| crystal | space group | case | method | remark | result |
|---|---|---|---|---|---|
| Cl_O in amorphous In-Ga-Zn-O (In:Ga:Zn = 2:3:1) | - | at an O site originally bonded to Ga at 1.83 Å, In at 2.01 Å, In at 2.33 Å, Fermi level at the conduction band minimum, against ½Cl2 and ½O2 | DD-PBE0 | a learned potential made the glass; not checked against measurements; one site in one model; the ion has left its site, so it's more like an interstitial near a neutral vacancy | energy required to form the defect in charge state -1 2.06 eV |
| amorphous multicomponent oxide with In, Ga and Zn cations in a mole ratio of 1:3:6 | - | Zn atom (bonded to 4 O; 3.80 Å from the defect) at interstitial H (charge +1; as a hydroxyl; nearest metals Zn at 2.4 Å, Ga at 2.5 Å, Zn at 2.6 Å, Zn at 2.8 Å and Zn at 2.9 Å) | r2SCAN | not checked against measurements; a learned potential made the glass; without the cell's charged background, about 0.2 eV higher per unit of positive charge; with the core hole its sign may differ | Zn 1s binding energy shift without final-state effects, relative to the Zn average in the defect-free film -0.11 eV; initial-state ΔBE(Zn 1s) vs. the same atom without the defect -0.04 eV |
| sudburyite (PdSb) | - | r2SCAN structure | r2SCAN + spin-orbit coupling + Boltzmann transport with a constant mean free path | not checked against measurements | three-axis average of the transverse orbital MR at a field-mean free path product of 100 T nm 1.3 %; three-axis average of the transverse orbital MR at a field-mean free path product of 1000 T nm 38 %; longitudinal orbital MR (three-axis average, field × mean free path = 100 T nm) 0.56 %; longitudinal orbital MR (three-axis average, field × mean free path = 1000 T nm) 12 % |
| (-1 1 -5)/(2 -1 4) asymmetric boundary (θ = 31°) in the C54 phase of TiSi₂ | - | with a the shortest axis and c the longest | r2SCAN | - | largest interstitial void radius (void center to nearest nucleus) 2.13 angstrom |
| gas-phase reaction Ir(EtCp)(C2H4)2 + NH3 → Ir(NH2)(C2H4)2 + EtCpH | - | - | PBE0-D3(BJ) | not checked against measurements; the saddle lies below the separated products; the barrier from the reactants' complex may be much higher | one-step activation enthalpy at 298 K relative to the separated reactants 156.7 kJ mol⁻¹; entropy of activation at 298 K and 1 bar (elementary step, from separated reactants) -164 J/(mol K) |
| fluorite-type PtGa₂ | No. 225 | r2SCAN structure | r2SCAN + spin-orbit coupling | - | specific Sharvin conductance, (001) plane 0.890 ×10¹⁵ S/m²; specific Sharvin conductance, (110) plane 0.861 ×10¹⁵ S/m²; specific Sharvin conductance, (111) plane 0.908 ×10¹⁵ S/m² |
| gaseous PdH | - | name: palladium monohydride | ωB97M-V//ωB97X-D3(BJ) | - | Pd 4d character of the orbital vacated on vertical ionization 38 %; H 1s character of the orbital vacated on vertical ionization 35 %; Pd 5s character of the orbital vacated on vertical ionization 16 %; weight of the vertical-ionisation hole orbital outside the span of the occupied free-atom shells 11 %; rms radius of the orbital vacated by ionization without geometry relaxation 1.5 angstrom |
| amorphous multicomponent oxide with In, Ga and Zn cations in a mole ratio of 5:1:3 | - | O atom (neighbours Ga at 1.81 Å (which has 4 O), Zn at 1.92 Å (4 O), In at 2.11 Å (5 O); 2.8 Å from the defect) at an O vacancy (charge 0; the missing O was bonded to 2 In, 1 Ga and 1 Zn; nearest metals Ga at 1.8 Å, In at 2.1 Å, In at 2.1 Å, Zn at 2.5 Å and Ga at 3.5 Å) | HSE06 on r2SCAN geometries | such values missed their lab check; a learned potential made the glass | ¹⁷O quadrupolar coupling constant C_Q 4.60 MHz; quadrupolar asymmetry parameter ηQ 0.24 |
| gas-phase protolysis Pt(MeCp)(CH3)3 + HI → Pt(CH3)3I + MeCpH | - | MeCpH: 1-methylcyclopentadiene | PBE0-D3(BJ)//ωB97X-D3(BJ) | the same calculation in ωB97M-V missed its lab check on activation energies | ΔH‡ (298 K, singlet path, vs. separated reactants) 40.0 kJ mol⁻¹ |
| antipolar Pbca phase of Hf₀.₅Zr₀.₅O₂ with Be substituted on 3.12% of the cation sites and 1.56% of the O sites vacant for charge compensation | - | stress-free, one quasi-random Zr16Hf15BeO63 cell | r2SCAN+rVV10 | - | mean net Bader charge of Be 1.76 e; mean net Bader charge of Hf 2.73 e; mean net Bader charge of Zr 2.69 e; mean net Bader charge of O -1.36 e |
| WC-type TaN | - | O-for-N substitution | RPBE | a doubtful electronic state; not checked against measurements | relaxation volume 0.6 Å^3; formation energy sensitivity to equibiaxial tensile strain in the (001) plane, ∂E_form/∂ε 12 meV/%; slope of defect formation energy vs. axial tensile strain, uniaxial stress in the [100] direction 4 meV/% |
| a-InGaZnO₄ surface, OH coverage 6.9 nm⁻² | - | reaction O-Zr(NEtMe)3* + H2O → O-Zr(NEtMe)2(OH)* + HNEtMe (co-reactant's ligand exchange; following O-H* + Zr(NEtMe)4 → O-Zr(NEtMe)3* + HNEtMe; the grafted Zr is bonded to one O and one OH of the surface), 1.16 nm² cell | RPBE//r2SCAN+rVV10 | not checked against measurements; one patch of a glass that a learned potential made | adsorption energy of the reactant before it reacts (negative values mean binding) 0.54 eV; energy change on going from the separated reactants to the separated products -1.15 eV; energy of the separated products relative to the separated reactants, at the best site found -1.65 eV; reaction energy excluding product desorption (separated reactants to adsorbed products) -0.55 eV; product desorption energy -0.61 eV |
| Si–Zr pair (neutral atoms, isolated) | - | lowest electronic state found, relative to the separate atoms | scalar-relativistic r2SCAN | not checked against measurements; r2SCAN's free Zr atom has a configuration that isn't the lowest in CCSD(T) | interatomic potential at 0.9 Å 166.9 eV; interatomic potential at 1 Å 109.8 eV; interatomic potential at 1.1 Å 71.33 eV; interatomic potential at 1.2 Å 45.86 eV; interatomic potential at 1.3 Å 29.06 eV; interatomic potential at 1.4 Å 18.24 eV |
| MoOCl on β-Mo₂N(001) with both Mo and N atoms in the terminating layer | - | - | RPBE//rev-vdW-DF2 | the same calculation in rev-vdW-DF2 missed its lab check on binding energies | Gibbs free energy change on adsorption (harmonic) at 200 °C and 10 Pa -2.93 eV; Gibbs free energy change on adsorption (harmonic) at 300 °C and 10 Pa -2.63 eV; Gibbs free energy change on adsorption (harmonic) at 400 °C and 10 Pa -2.33 eV |
| NiSi | Pnma | Pd on Ni's site | r2SCAN | not checked against measurements | formation energy above that of the most favorable Pd site, at the Ni-rich extreme where the formation energy of a native defect falls to zero 0.35 eV; formation energy above that of the most favorable Pd site, at the Si-rich extreme where the formation energy of a native defect falls to zero 0.00 eV; ΔEf relative to the most stable Pd site (midpoint chemical potentials) 0.00 eV |
| amorphous HfO2 with 6.7 OH per nm² | - | bis(ethylcyclopentadienyl)ruthenium adsorbed on a full inhibitor layer of ethanol (bound by EtOH + OH* → C2H5O* + H2O; 5.9 per nm²), less one molecule per cell,, 1.19 nm² cell, gas at 10 Pa | transition-state theory on ωB97M-V//r2SCAN+rVV10 | not checked against measurements; one patch of a glass that a learned potential made; with estimated vibrations | log₁₀ of the equilibrium fractional surface coverage of the undissociated molecule at 250 °C, reactions excluded -5.2 |
| Ca₄Ni₄Ge₃ | No. 63 | r2SCAN structure, axes a < b < c | PBEsol | - | specific Sharvin conductance, (111) plane 0.489 ×10¹⁵ S/m² |
| vacuum-separated Hf₀.₅Zr₀.₅O₂ (111) slab containing 5 cation planes and constructed from the nonpolar orthorhombic structure (space group Pbcn) | - | indexed on a 4.9 × 5.7 × 5.2 Å cell, Hf and Zr in alternate planes, with 2 H2O taken up on each face per 48 Å² cell | PBEsol on r2SCAN+rVV10 geometries | the same calculation in r2SCAN+rVV10 missed its lab check | surface energy σ (mean of both faces, relative to the crystal and free H2O at 0 K) 0.2 J m-2; adsorption energy per H₂O relative to the bare film (negative if favorable) -1.734 eV |
| a-InGaO (In:Ga = 3:1) | - | Ga atom (bonded to 4 O at 1.81 to 1.89 Å) (the lower in coupling of 2 such), defect-free, quenched sample 1 | r2SCAN | such values missed their lab check; a learned potential made the glass | C_Q (e²qQ/h) of ⁷¹Ga -20.0 MHz; quadrupolar asymmetry parameter ηQ 0.44 |
| Ni_2 cluster on monolayer MoS₂ | - | lowest form found, unreacted with the surface | PBEsol | the same calculation in r2SCAN+rVV10 missed its lab check | cluster binding energy per atom vs. separated adatoms on the surface (positive = bound) 0.04 eV; single-atom removal energy, referenced to an isolated adatom on the surface 0.08 eV; E/atom above the bulk metal 1.38 eV; per-atom atomization energy of the supported cluster, to free atoms and the bare surface 4.08 eV |
| amorphous In2O3 | - | H atom (neighbours In at 1.83 Å (which has 5 O), In at 1.96 Å (5 O); nearest O at 2.52 and 2.53 Å) at an O vacancy holding one H (charge -1; as H on metal; the missing O was bonded to 3 In; nearest metals In at 1.4 Å, In at 1.9 Å, In at 2.3 Å, In at 3.1 Å and In at 3.8 Å) | r2SCAN | such values missed their lab check, which had only other elements; a learned potential made the glass; metals trap two of the electrons, and in HSE06 such forms are almost never as stable as charge +1 | NQCC C_Q for ²H 0.063 MHz; quadrupolar asymmetry parameter ηQ 0.23 |
| clean (111) surface of copper | - | reaction HfCp(NMe2)3 → C11H22HfN3* + H* (by C-H scission; HfCp(NMe2)3 = (cyclopentadienyl)tris(dimethylamido)hafnium) at a full inhibitor layer of butylamine (bound by BuNH2 → C4H10N* + ½ H2; 6.1 per nm²), 1.48 nm² cell | optB88-vdW//r2SCAN+rVV10 | not checked against measurements; a surface atom is drawn up, over an unknown barrier; from a constrained structure, not a true saddle | ΔETS (vs. separated reactants) 3.45 eV; Ea from the adsorbed state 4.11 eV; ETS(inhibited) − ETS(uninhibited), each at its best site 3.98 eV |
| Mn–As pair (neutral atoms, isolated) | - | lowest electronic state found, head-on collision, by centre-of-mass energy | scalar-relativistic r2SCAN | not checked against measurements | r_min at 1000 eV 0.544 angstrom; r_min at 3000 eV 0.384 angstrom |
| first transition state in the aqueous cleavage of the In-N bond of [In(OH)3-NH2]⁻ (a cluster model of InN in an alkali) by F⁻ | - | 3 further explicit waters, etchant at 1 mol/L, a path on which the metal first binds the new group; at this point: In-F forms | B3LYP-D4/C-PCM | continuum solvation is poor at so high a charge | length of the In–N bond to the leaving group 2.290 angstrom; modulus of the imaginary frequency ωi 90 cm⁻¹; length of the forming In–F bond 2.854 angstrom; angle between the incoming and leaving groups at the reaction center 65 deg |